Simulation summary

Crystal	Space group	System	Theory	Remark	Result	lab value
Hf2InC MAX phase	P63/mmc	(10-11) surface, ending in In over Hf and C	r2SCAN	-	work function 3.91 eV	-
bixbyite In2O3	Ia-3	C on O's site next to Sn on In's site	r2SCAN	C_O–Sn_In(+5) may not be converged	metastable transition level above valence band (+6/+5) -0.41 eV; metastable transition level above valence band (+5/+4) 1.55 eV	-
Cu2HgGe0.867Sn0.133S4	I-42m	disordered solid solution	r2SCAN	-	mean nearest neighbour distances (Ge–S) 2.26 Å; mean nearest neighbour distances (Sn–S) 2.42 Å	-
CaAs2O6	P-31m	interstitial H	HSE06	-	transition level above valence band (+1/-1) 4.80 eV; transition level below conduction band (+1/-1) 0.91 eV	-
Pt0.5Pd0.5Te2	P-3m1	disordered solid solution	r2SCAN+rVV10	-	volume 24.8 Å³/atom	-
(210) Ga4Sb3As surface	P-43m	terminated by half a plane of SbAs over Ga	r2SCAN+rVV10	-	surface energy 0.89 J/m2	-
HgP2	P43212	O on P's site, site 8b at 0.02 0.02 0.63	r2SCAN with HSE06 band edges	-	emission width at 300 K (hole capture at charge 0) 0.35 eV	-
cubic boron arsenide	-	vacancy–vacancy complex (V_B–V_As)	HSE06	v_As–v_B can rearrange into a lower defect; shallow levels aren't counted	highest stable charge 1 e; lowest stable charge -3 e	-
CaMoO4 (calcium molybdate)	C2/m	(110) facet, terminated by O over O and Ca, from the bulk band edges	r2SCAN	-	electron affinity 2.64 eV	-
ZrC0.733N0.267	Fm-3m	disordered solid solution	r2SCAN	-	energy of formation -1.30 eV/atom	-
(001) La4GeSb2Se surface	P2/m	terminated by half a plane of GeSe over 2 La	r2SCAN+rVV10	-	tensile surface stress averaged over directions -0.5 N/m	-
delafossite AgFeO2	R-3m	(01-15) surface, ending in half a plane of Ag over O	r2SCAN+U	-	moment within spheres of topmost atoms (Fe) 3.90 μB	-
scheelite-type strontium chromate	-	F on the O site (F_O)	r2SCAN with HSE06 band edges	further charges may be stable	unpaired electrons (charge +1) 0.00; unpaired electrons (charge 0) 1	-
FeCoAl12	Amm2	neutral missing Fe atom (V_Fe), Fe-rich limit	r2SCAN	-	unrelaxed formation energy 2.30 eV; change of net moment 0.0 μB	-
Ta1.25V3.75Ge3	I4/mcm	disordered solid solution	r2SCAN	-	energy of formation -0.39 eV/atom	-
(10-11) Sr4PdO6 surface	R-3c	terminated by O over 2 Sr, from the bulk band edges	HSE06	-	ionization energy 4.19 eV	-
delafossite silver aluminum oxide	R-3m	migration of the Ag vacancy, ion charge: 1, path: the easiest	HSE06 on a learned potential's paths	-	migration barrier 0.64 eV	-
fluorite calcium fluoride	-	O–Na complex (O_F–Na_Ca)	PBE0	the host may rearrange around Na_Ca–O_F(+1)	transition level above valence band (+2/+1) 1.17 eV	-
(0001) Er2Rh3Si surface	R-3m	terminated by half a plane of Si over Er	r2SCAN	-	tensile surface stress averaged over directions 3.2 N/m	-
Ag3InGa2Se6	I-4	missing Ga atom (V_Ga), 2b site (0, 0, 0.5)	r2SCAN+rVV10 with HSE06 band edges	-	zero phonon line (hole capture at charge -2) 0.78 eV; relaxation energy (hole capture at charge -2) 0.07 eV; emission peak if radiative (hole capture at charge -2) 0.71 eV; emission width at 300 K (hole capture at charge -2) 0.14 eV	-
(110) trirutile copper(II) tantalate surface	-	terminated by 3 O over Cu2Ta4O6	r2SCAN	-	surface energy 0.98 J/m2	-
SrCaSe2	P4/nmm	missing Se atom (V_Se), growth environment most conducive to this defect, lattice site 2c (0.25, 0.25, 0.38)	r2SCAN+rVV10 with HSE06 band edges	further charges may be stable	formation energy with Fermi level at valence band top (charge +2) -3.38 eV; formation energy with Fermi level at valence band top (charge +1) -1.94 eV; formation energy with Fermi level at valence band top (charge 0) 0.55 eV	-
chalcopyrite BeSnP2	-	missing Be atom (V_Be)	HSE06	further charges may be stable	transition level above valence band (+2/+1) 0.41 eV; transition level below conduction band (+2/+1) 1.23 eV; transition level above valence band (+1/0) 0.71 eV; transition level below conduction band (+1/0) 0.93 eV; transition level above valence band (0/-2) 0.90 eV; transition level below conduction band (0/-2) 0.75 eV	-
MgCN2 (magnesium cyanamide)	P6_3/mmc	O on the N site (O_N)	r2SCAN with HSE06 band edges	-	unpaired electrons (charge +1) 0.00; unpaired electrons (charge 0) 1; unpaired electrons (charge -1) 0.00	-
(0001) Ba3Ta2O8 surface	R-3m	terminated by Ba over 3 O	r2SCAN	-	outer atoms move out from slab middle (Ba) -0.19 Å	-
IrSbP	P2_1/c	Se on the P site (Se_P)	r2SCAN with HSE06 band edges	further charges may be stable	emission width at 300 K (hole capture at charge -1) 0.31 eV	-
RbNaLi6Si2O8	C2/m	(001) surface, ending in Rb over 2 O	r2SCAN	-	surface energy 0.63 J/m2	-
(101) Al2MoO6 surface	P4_2/mnm	terminated by O over Al, O, O and Mo	r2SCAN	-	outer atoms move out from slab middle (O) 0.02 Å	-
(100) In2AlN3 surface	Cmc2_1	terminated by In over N	r2SCAN	-	surface energy 1.70 J/m2	-
(120) ε-iron sesquioxide surface	-	terminated by O (out of Fe2O4) over half a plane of O, half a plane of Fe2O2, half a plane of Fe4O4, half a plane of Fe2O2, half a plane of O, Fe, Fe2O3 (out of Fe2O4) and O, from the bulk band edges	HSE06	-	electron affinity 4.59 eV	Fe2O3 (α, R-3c): electron affinity 4.5 eV
SbS2	C2/m	(001) surface, ending in S over Sb, from the bulk band edges	r2SCAN+rVV10	-	electron affinity 3.92 eV	-
Cu2AlBSe4	I-4	Cu-on-Al antisite defect (Cu_Al)	r2SCAN with HSE06 band edges	-	unpaired electrons (charge -1) 1; unpaired electrons (charge -2) 0.00	-